Calculated properties

We ran HSE06 on r2SCAN geometries on a Ga atom (bonded to 4 O; 2.35 Å from the defect) at interstitial H (charge +1; as a hydroxyl; nearest metals Ga at 2.4 Å, Zn at 2.5 Å, In at 2.7 Å, Ga at 2.8 Å and In at 3.1 Å) in amorphous InGaZnO4 (remark: such values missed their lab check; a learned potential made the glass) and found that its ⁷¹Ga C_Q is 23.2 MHz.